Computed values

Task: estimate the r2SCAN meta-GGA result for Cd on Mg's site in MgO (Fm-3m) (net spin 1 μB at charge +1 and 0 μB at charge 0) (remark: one charge would lose its carrier to a band; such values missed their lab check).
Answer: effective phonon energy at charge +1, +1/0 configuration coordinate 53 meV, E_rel (q = 0, from the q = +1 geometry) 0.70 eV, Huang–Rhys factor in charge state 0, starting from the geometry of charge state +1 8.7, effective phonon energy at charge 0, +1/0 configuration coordinate 69 meV and full width at half maximum of the emission band at 0 K for electron capture at charge +1 0.59 eV